Sn2SbTaO6 (I4/m) by PBEsol (remark: doubtful: it includes the strain energy of another functional's geometry) -> E_form -1.68 eV per atom
monoclinic strontium lead tin oxide (Sr2PbSnO6) (C2/m, No. 12) by PBE -> E_form -1.96 eV per atom
orthorhombic AuAgSn2 intermetallic (Imm2, No. 44) by PBEsol (remark: doubtful: it includes the strain energy of another functional's geometry) -> E_form -0.11 eV per atom
AlB2-type YB2 (P6/mmm) by WC -> E_form -0.63 eV per atom